First-principles data

r2SCAN+rVV10 run on NaYSi₂O₈H₄ (P2₁, monoclinic) finished: energy of formation = -2.4 eV per atom
r2SCAN meta-GGA run on GdCu5In (Pnma) finished: energy of formation = -0.2 eV per atom
r2SCAN meta-GGA run on Au₃AgY₂Lu₂ (I4̄m2, tetragonal) finished: energy of formation = -0.8 eV per atom
r2SCAN+rVV10 run on ordered Ta₀.₅Nb₀.₅SCl₃ (Cc, monoclinic) finished: energy of formation = -1.4 eV per atom
r2SCAN meta-GGA run on TiP2S6 (R3) finished: energy of formation = -0.7 eV per atom
r2SCAN+U run on Mn₃Sr₆O₁₁ (Immm, orthorhombic) finished: energy of formation = -2.8 eV per atom
r2SCAN+rVV10 run on Cs₂WO₄ (cesium tungstate) (C2, monoclinic) finished: energy of formation = -2.4 eV per atom
r2SCANh run on LuTaO₄ (lutetium tantalate) (P2₁/m, monoclinic) finished: energy of formation = -3.3 eV per atom
r2SCAN+rVV10 run on RuAgCs₂Cl₆ (Fm3̄m, cubic) finished: energy of formation = -1.5 eV per atom
r2SCAN meta-GGA run on NiAs-type titanium monosulfide finished: energy of formation = -1.6 eV per atom [lab value: formation enthalpy = -65 kcal/mol, or -1.41 eV/atom (298 K)]
GGA-PBE run on hexagonal InFeO₃ finished: energy of formation = -1.4 eV per atom
r2SCAN+rVV10 run on Fe₂NaO₃ (P3̄m1, trigonal) finished: energy of formation = -1.6 eV per atom
r2SCAN meta-GGA run on Li2AuBi (P-3m1) finished: energy of formation = -0.4 eV per atom
r2SCAN meta-GGA run on NiSrAs (P6̄m2, hexagonal) finished: energy of formation = -0.9 eV per atom
r2SCAN meta-GGA run on Ni₁₁Lu₂Si₆ (R3̄m, rhombohedral), treated as non-magnetic finished: energy of formation = -0.6 eV per atom
r2SCAN+rVV10 run on Hf₃Te₄S₂ (P3m1, trigonal) finished: energy of formation = -1.2 eV per atom
GGA-PBE run on AlMgPr (P6̄2m, hexagonal) finished: energy of formation = -0.3 eV per atom
r2SCAN+rVV10 run on ArNi₂O₄ (R3̄m, rhombohedral) finished: energy of formation = -0.8 eV per atom
r2SCAN meta-GGA run on Zr5TiO2 (C2) finished: energy of formation = -1.5 eV per atom
r2SCAN meta-GGA run on ZrOs3 (Pm-3m) finished: energy of formation = 0.0 eV per atom
GGA-PBE run on Fe₃WZr₂ (P6₃/mmc, hexagonal) finished: energy of formation = -0.2 eV per atom
GGA-PBE run on ordered TiTa₀.₅Nb₁.₅ (P4mm, tetragonal) finished: energy of formation = 0.0 eV per atom
r2SCAN meta-GGA run on NaHS (sodium hydrosulfide) (P2₁3, cubic) finished: energy of formation = -0.7 eV per atom [lab value: NaHS (II, R-3m): formation enthalpy = -236.4 kJ/mol]
r2SCAN+rVV10 run on HgTlF₃ (Pnma, orthorhombic), treated as non-magnetic finished: energy of formation = -1.7 eV per atom
r2SCAN+rVV10 run on SnLiTeI (P4/nmm, tetragonal) finished: energy of formation = -0.8 eV per atom
r2SCAN meta-GGA run on Co₂MoB₄ (Immm, orthorhombic) finished: energy of formation = -0.3 eV per atom
GGA-PBE run on Ag₂RuCe (P4/nmm, tetragonal) finished: energy of formation = -0.1 eV per atom
r2SCAN meta-GGA run on Ti₂CsSe₂ (I4/mmm, tetragonal) finished: energy of formation = -1.1 eV per atom
r2SCAN meta-GGA run on Pt₂Th (I4/mmm, tetragonal), treated as non-magnetic finished: energy of formation = -1.3 eV per atom
r2SCAN+U run on Co₂AsO₆ (Pnn2, orthorhombic) finished: energy of formation = -1.2 eV per atom
r2SCAN+U run on MoVLiCl₆ (P312, trigonal) finished: energy of formation = -1.5 eV per atom
r2SCAN meta-GGA run on Ru₂Mo₃B₂C₂ (R3m, rhombohedral) finished: energy of formation = -0.1 eV per atom